First-principles data

Formula  Symmetry  Theory  Bulk modulus [GPa]
SrFe₂AsP  I4mm  r2SCAN  63
Ba₃SbI₃  I4₁32  r2SCAN+rVV10  16
LaPdCu  P6̄m2  r2SCAN  82
TiCu₃Zn  Cmcm  r2SCAN  148
Ni₈Sn₇Ge(BO₃)₁₆  R3̄  r2SCAN+U  177
Nd2Fe4Rh13  R3m  r2SCAN  186
La₃InBr₃  Pm3̄m  r2SCAN+rVV10  44
Ca₂Ni₆SiC  R3̄m  r2SCAN  138
double perovskite Ca₂CrTaO₆  -  r2SCAN+U  185
KNa₂GdBr₆  R3  r2SCAN  17
CsYbS₂  P6₃/mmc  r2SCAN+rVV10  45
InHf₆N₄  Cmcm  r2SCAN  198
NaSn₂Se₃  C2/m  r2SCAN+rVV10  46
Sc₂BiSe  P6̄m2  r2SCAN  71
Sc₇V₉O₂₄  P1  r2SCAN+U  196
BaMg₂In₂  I4/mmm  r2SCAN+rVV10  38